We ran r2SCAN on MgTi4O3 (R-3m) and found that its density is 4.80 g/cm³, its cohesive energy is 5.82 eV/atom and its states at Fermi level is 0.271 per eV per atom.
We ran r2SCAN on AlZr3C3 (P6_3/mmc) and found that its resistivity at 300 K of a square wire 8 nm wide in r2SCAN is 34.4 μΩ cm.
When the (310) surface of ZnSc9N10 (P4/m) is calculated with r2SCAN, the work function is 4.25 eV.
When SrSe3 (Pca21) is calculated with r2SCAN+rVV10, the volume is 28.4 Å³ per atom.
When Th2GaPd4O3 (I4/mmm) is calculated with r2SCAN, the magnetic moment is 0.00 μB per atom.
When KF (P6_3/mmc) (temperature: 300) is calculated with Boltzmann equation in PET-MAD, on a structure that the potential relaxed and DFT didn't, the share of the lattice thermal conductivity that is tunnelling between modes at 300 K by the Boltzmann equation in a learned potential is 3.73 %, the share of the heat-carrying phonons' scattering that is by four-phonon collisions at 300 K by the Boltzmann equation in a learned potential is 22.8 %, the free path beyond which half of the heat is carried at 300 K by the Boltzmann equation in a learned potential is 9.3 nm, the lattice thermal conductivity along a at 300 K by the Boltzmann equation in a learned potential is 5.00 W/(m K), the lattice thermal conductivity along b at 300 K by the Boltzmann equation in a learned potential is 5.00 W/(m K) and the lattice thermal conductivity along c at 300 K by the Boltzmann equation in a learned potential is 5.05 W/(m K). In experiments on KF (Fm-3m), the thermal conductivity is 7.11 W/(m K) (at 0 or 20 C).
We ran r2SCAN on NiTaGe (Pnma) and found that its bulk modulus is 218 GPa.
When AlInAs2 (R3m) (carriers: holes) is calculated with PBEsol, with the gap widened to HSE06's, the electronic permittivity with the gap widened to HSE06's is 9.9 and the static permittivity with the gap widened to HSE06's is 12.2.
We ran HSEsol, of the electrons alone, at long wavelengths on Al3ZnAs3Se (Pmn2_1) and found that its birefringence is 0.011 and its refractive index is 2.781.
We ran r2SCAN on Nb2Sc (P-3m1) and found that its theoretical band gap is 0.00 eV.
When Na5C4S2 (Cmcm) is calculated with r2SCAN, the magnetic moment is 0.00 μB per atom.
We ran r2SCAN on the (011) surface plane of CuNaSi (Pnma) and found that its surface energy is 0.68 J/m².